Computed values

Crystal	Symmetry	System	Method	Remark	Result
SiHCl3 adsorbed on Co/Si-terminated CoSi(100) precovered with 20.5 Co per nm²	-	1.17 nm² cell	rev-vdW-DF2	it may split as it lands	Bader net charge Q_ads -0.03 e; adsorption-induced work function change -0.56 eV; highest-frequency harmonic mode of the adsorbate 2189 cm⁻¹
wurtzite GaN	-	Ca-Cd pair (Ca_Ga–Cd_Ga), charge -1, spin 1/2, about Cs symmetry, nucleus: Ga with 4 N at 1.90 to 1.96 Å, 3.55 Å from the atom with the most spin, mean of 2 alike	HSE06	-	CQ(⁶⁹Ga) -12.3 MHz; EFG asymmetry parameter η 0.69; atomic spin population (Voronoi partitioning) -0.002 electrons; p-projected spin magnetization within the atom's PAW sphere -0.001 electrons
amorphous SiO₂ surface at a coverage of 4.1 OH per nm²	-	Cl atom (in Cl2Ta; bonded to Ta; accepting an H bond from O) of the adsorbed product of the step O-H* + (O)2TaCl3* → (O)3TaCl2* + HCl (earlier: TaCl5 binds at O-H and loses Cl as HCl, then the grafted group loses Cl as HCl to another O-H), coverage 0.69 per nm²	HSE06 ΔSCF on r²SCAN+rVV10 geometries	not checked against measurements; one small patch, and a learned potential made the glass; the surface is metastable, as it has a lower form; the product may have lower forms	core-level Cl 2p3/2 binding-energy shift relative to Cl bonded to Ta in gaseous TaCl₅, a mean over 5 such atoms -0.98 eV
amorphous In-Zn oxide (In:Zn = 1:2)	-	Zn atom (bonded to 4 O; 3.61 Å from the defect) at an O vacancy holding two H (charge 0; as two H on metals; the missing O was bonded to 1 In and 3 Zn; nearest metals Zn at 1.9 Å, Zn at 2.0 Å, In at 2.1 Å, Zn at 2.7 Å and Zn at 2.9 Å)	LAK on r²SCAN geometries	such values missed their lab check; a learned potential made the glass	⁶⁷Zn quadrupolar coupling constant C_Q -8.9 MHz
2H-AlN	-	Co dopant on an Al site, charge +2, no free-carrier scattering, 1e20 defects/cm³	r²SCAN + T-matrix and Boltzmann transport	this method missed its lab check on dopants that give free carriers; the defect's scattering is probably a little low	mean phonon-defect scattering rate τ⁻¹ at 2 THz from the force-constant perturbation VK alone 0.12 ns⁻¹; mean phonon-defect scattering rate τ⁻¹ at 3 THz from the force-constant perturbation VK alone 0.63 ns⁻¹; mean phonon-defect scattering rate τ⁻¹ at 4 THz from the force-constant perturbation VK alone 2.0 ns⁻¹; mean phonon-defect scattering rate τ⁻¹ at 6 THz from the force-constant perturbation VK alone 13 ns⁻¹; mean phonon-defect scattering rate τ⁻¹ at 8 THz from the force-constant perturbation VK alone 64 ns⁻¹; mean phonon-defect scattering rate τ⁻¹ at 12 THz from the force-constant perturbation VK alone 99 ns⁻¹
beta-Ga₂O₃	C2/m	Mg-Zn pair (Mg_Ga–Zn_Ga), charge 0, spin 1, on the Ga site with 4 O at a mean 1.84 Å and the Ga site with 6 O at a mean 2.00 Å, about C1 symmetry, nucleus: Zn with 4 O at 1.86 to 2.01 Å, part of the defect, 1.98 Å from the atom with the most spin	PBEsol on HSE06 geometries	the ground state is unsure; the isotropic part lacks core polarization	isotropic hyperfine coupling constant of ⁶⁷Zn -11.2 MHz; b(⁶⁷Zn) (hyperfine convention A∥ = a + 2b) 1.59 MHz
diamond(111), with one H on each top C atom	-	ordered monolayer of the alkene C20H40 (C-H* + R-CH=CH2 → C-CH2CH2R*, R = octadecyl), 4.56 molecules per nm², 1 per cell	rev-vdW-DF2	this kind of calculation missed its lab check; such tilts were far too large	chain tilt angle from the surface normal 40 deg
IrO₂/o-Hf₀.₅Zr₀.₅O₂/IrO₂ stack in short circuit ((001)-oriented Pca2_1 film, O-terminated (100) electrodes)	-	8 cation planes thick, ordered alloy, rutile IrO2 strained to fit the film, abrupt single-domain model, polarization counted from cubic fluorite, with 1/2 O added for each outermost cation at its top interface, polarized toward the top interface, reached by spontaneous reversal from the opposite polarity	RPBE on r²SCAN+rVV10 geometries	not checked against measurements; the reference film became distorted at an interface; includes any change in the interface's reconstruction	energy change from the stoichiometric interface (relative to O2 at 0 K, uncorrected, with the stoichiometric capacitor polarized the opposite way) 0.18 eV per O added
a bilayer of SnSSe (S-Sn-Se from the bottom) on SnSSe (Se-Sn-S from the bottom) sliding from AcB CbA to AcB AcB stacking	-	sites lettered from the bottom, anions in capitals	rev-vdW-DF2	not checked against measurements; sensitive to the choice of valence shells	interlayer binding energy (in AcB AcB stacking) 17.88 meV/Å²; sliding barrier (out of AcB AcB stacking) 36.24 meV per unit cell; sliding barrier per area (out of AcB AcB stacking) 2.963 meV/Å²; sliding barrier (out of AcB CbA stacking) 8.66 meV per unit cell; peak interlayer shear stress (out of AcB AcB stacking) 572 MPa
monoclinic HfO₂	P2₁/c	Sr-Cu pair (Sr_Hf–Cuᵢ), charge +2, spin 1/2, about C1 symmetry	DD-PBE0 on HSE06 geometries	-	integrated spin density summed over all Cu sites 0.00 electrons; integrated spin density summed over all Hf sites -0.03 electrons; integrated spin density summed over all O sites 1.01 electrons; integrated spin density summed over all Sr sites 0.02 electrons
aqueous reaction H10F2N4Si4 (SMILES F[Si]1(F)N[SiH2]N[SiH2]N[SiH2]N1) + H2O → SiF2(OH)(NHSiH2NHSiH2NHSiH2NH2)	-	undissociated molecules at 1 mol/L in pure water, no explicit solvent	ωB97M-V/SMD//B3LYP-D4	checked against only a few measurements	Gibbs free energy change for the reaction at 25 °C -18.0 kJ mol⁻¹; ΔE_rxn (electronic) -51.7 kJ mol⁻¹
reaction Ir(hfac)(CO)2* → Ir(CO)2* + hfac* on Ir(111) precovered with 5.0 O per nm²	-	1.61 nm² cell, hfac: hexafluoroacetylacetonate	r²SCAN+rVV10//rev-vdW-DF2	the same calculation in rev-vdW-DF2 missed its lab check on clean surfaces' barriers; the barrier may be far too high, as the path may not begin at the reactant's lowest pose; DFT didn't follow the whole path	intrinsic activation energy of the surface step, from the adsorbed reactant 1.19 eV; TS energy vs. gas-phase reactant -1.88 eV
rutile SnO₂	-	Mg dopant on a Sn site, net spin 2 μB at charge 0 and 1 μB at charge -1	r²SCAN	the spin is unsure; a lower electronic state was found; depends on the cell's size; such values missed their lab check	Franck–Condon energy EFC in final charge state 0, from the ground-state geometry of initial charge state -1 0.31 eV; Huang–Rhys factor for lattice relaxation after the charge-state change -1 → 0, evaluated in charge state 0 5.0; effective phonon frequency ħΩ for charge state 0 in the 0/-1 configuration coordinate diagram 22 meV; Franck–Condon energy EFC in final charge state -1, from the ground-state geometry of initial charge state 0 0.33 eV; Huang–Rhys factor for lattice relaxation after the charge-state change 0 → -1, evaluated in charge state -1 5.3; effective phonon frequency ħΩ for charge state -1 in the 0/-1 configuration coordinate diagram 28 meV
N1 Nb1	P-6m2	vacancy-mediated Sn diffusion, on N's site, paired with a vacancy of N	r²SCAN	-	Q_Bader(Sn), lowest-energy state -0.62 e; magnetic moment of the tin atom in the minimum-energy configuration 0 μ_B; ground-state relaxation volume 21.9 Å3; shortest Sn–Nb interatomic distance in the most stable configuration 2.45 angstrom; shortest Sn–N interatomic distance in the most stable configuration 3.02 angstrom
reaction CH3* → CH2* + H* on Si-terminated NbSi2(10-12) precovered with 7.8 CH3 per nm²	-	1.53 nm² cell	rev-vdW-DF2	the surface itself rearranges; the layer rearranges into a higher form than its reference, and a lower one may exist; may include a further rebuilding of the surface	dTS(C-H), breaking bond 1.63 angstrom; absolute value of the transition-state imaginary frequency, frozen slab 1008 cm⁻¹; Bader charge on the adsorbate in the transition state (net) -1.11 e; ZPE difference between transition state and initial state -0.14 eV
Ba-substituted perovskite SrTiO₃ (4 Ba on Sr sites per 8 formula units)	-	one quasi-random cell, (110) film at -2% biaxial strain, space group Ama2, pseudocubic axes a ≤ b, single domain at 0 K and fixed strain	r²SCAN+rVV10 with PBEsol's Born charges and ε∞	this method missed its lab check; for one orientation of the dopants; the cell is polar, so this may be a frozen ferroelectric's response; omits the quantum motion that keeps real SrTiO3 non-polar	lowest eigenvalue of ε(0) 72.8; intermediate principal value of the static permittivity tensor 84.4; static dielectric constant εs (largest principal component) 128
Ni2 Si1	Pnma	vacancy-mediated Cu diffusion, on Ni's site, paired with a vacancy of Ni, axes b < a < c	r²SCAN	-	net Bader charge of the Cu atom in the transition state -0.17 e; transition-state copper magnetic moment 0 μ_B; transition-state relaxation volume 0.7 Å3; minimum Cu-Si distance at the transition state 2.19 angstrom; minimum Cu-Ni distance at the transition state 2.31 angstrom
B at the Σ11 (332)[1-10] symmetric tilt grain boundary in bcc W	-	one solute atom per 0.94 nm²	PBEsol	only its sign in r2SCAN was checked against measurements	change in ideal work of separation per segregant atom, Rice-Wang thermodynamic model, segregant at its most favourable site on either fracture surface (negative if embrittling) 0.44 eV
GaF₃(01-12) slab at its fivefold-coordinated site	-	ligand transfer F* + Ga(NMe2)3 → NMe2* + GaF(NMe2)2, which hands NMe2 to a top Ga atom (originally bonded to 5 F), 2.01 nm² cell	RPBE//r²SCAN+rVV10	r2SCAN+rVV10 missed its lab check on barriers; a higher saddle may lie on the way; a lower path may exist; other bonds change too; the saddle may be that of another motion	effective activation energy Ea,eff (largest uphill climb from any state to a later one, desorption included) 0.73 eV
4H-SiC	-	Ga-O pair (Ga_Si–O_C), in its lowest form at each charge	DD-r²SCAN	not checked against measurements	lowest eigenvalue of the elastic dipole tensor in charge state +1, with the Fermi level at the VBM (positive for lattice expansion) 1.0 eV; intermediate principal component of the defect elastic dipole in charge state +1, Fermi energy at the valence-band maximum, positive for a defect that expands the host 4.2 eV; P_max(q = +1, EF = E_VBM), largest eigenvalue of the elastic dipole tensor (positive = expansion) 4.2 eV
single Cu adatom at an Ru-substituted B-type step of Cu(111), with every second edge atom replaced by Ru	-	-	transition-state theory on RPBE with PBEsol's prefactor	the same calculation in r2SCAN+rVV10 missed its lab check on barriers; the added element's arrangement is assumed; only a scale, as the barrier is under 3 kT	per-path rate constant for adatom hopping on the terrace at 25 °C 1.7e+11 s⁻¹; per-path rate constant for adatom hopping on the terrace at 100 °C 2.8e+11 s⁻¹; per-path rate constant for adatom hopping on the terrace at 250 °C 4.8e+11 s⁻¹; per-path rate constant for adatom hopping on the terrace at 400 °C 6.5e+11 s⁻¹
(001)-oriented polar orthorhombic HfO₂ (space group Pca2_1) between short-circuited (110)-oriented molybdenum electrodes	-	10 cation planes thick, bcc Mo strained to fit the film, abrupt single-domain model, polarization counted from cubic fluorite	PBEsol with a finer k-mesh on r²SCAN+rVV10 geometries	the same calculation in r2SCAN+rVV10 missed its lab check; includes any change in the interface's bonding	change in electron Schottky barrier height on polarization reversal (P away from minus toward the electrode) -0.43 eV
amorphous In-Zn oxide (In:Zn = 1:1)	-	O atom (bonded to 1 In and 3 Zn; to 1 In and 2 Zn without the defect; 3.09 Å from the defect) at an O vacancy holding one H (charge +1; as H on metal; the missing O was bonded to 1 In and 3 Zn; nearest metals In at 1.8 Å, Zn at 2.1 Å, Zn at 2.3 Å, Zn at 3.1 Å and Zn at 3.3 Å)	r²SCAN	not checked against measurements; a learned potential made the glass; includes a lasting rearrangement of the glass; without the cell's charged background, about 0.2 eV higher per unit of positive charge; with the core hole its sign may differ	initial-state oxygen 1s core-electron binding energy minus its mean value in the film without defects 0.38 eV; initial-state ΔBE(O 1s) vs. the same atom without the defect 0.41 eV
monoclinic ZrO₂	P2₁/c	C-Cl pair (C_O–Cl_O), in its lowest form at each charge	HSE06	not checked against measurements	Ω_rel for q = -1 with EF at the valence-band maximum 18.2 Å3; relaxation volume at charge -1, Fermi level at the bottom of the conduction band 18.7 Å3; strain derivative of the defect formation energy, dE_f/dε, for biaxial tension in the (001) plane, q = -1, EF at the VBM -186 meV/%; strain coefficient of the formation energy for uniaxial stress along [100], tension positive, charge state q = -1, EF = VBM -191 meV/%